Hf2NiPd (space group C2/m)
functional: r²SCAN
optical dielectric constant (real part, 633 nm): -1.4
ε2 at 633 nm: 19

TbPdGa2 (space group Cmcm)
functional: r²SCAN
optical dielectric constant (real part, 633 nm): -1.1
ε2 at 633 nm: 18